DFT results

r2SCAN run on oxygen-vacancy–nitrogen complex near the interface of an amorphous ZrO2 film on amorphous Al2O3, depth in a-Al2O3 = 0.1 Å, relative to interface 1 (remark: one site in one model; a metastable level in HSE06; the glass itself may hold the carrier; the same calculation in HSE06 missed its lab check) finished: Et − Ev (+3/+2), a-ZrO2 = 0.16 eV
r2SCAN run on oxygen vacancy near the a-ZrO2/a-SiO2 interface, within a-ZrO2, 4.7 Å beyond interface 2, first shell of 2 Zr (remark: one site in one model; a metastable level in HSE06; the glass itself may hold the carrier; the same calculation in HSE06 missed its lab check) finished: Et − Ev (+1/0), a-ZrO2 = 3.52 eV